Calculated properties

When an O atom (bonded to 1 In, 1 Ga and 1 Zn; 3.98 Å from the defect) at interstitial H (charge -1; as H on metal; nearest metals Zn at 1.7 Å, Zn at 1.7 Å, Ga at 2.2 Å, In at 2.8 Å and In at 3.0 Å) in InGaZnO₄ in the amorphous state is calculated with DFT (r2SCAN) (remark: such values missed their lab check; a learned potential made the glass; usually not the lowest form at this charge), the quadrupole coupling C_Q of ¹⁷O is 4.74 MHz and the field-gradient asymmetry η is 0.46.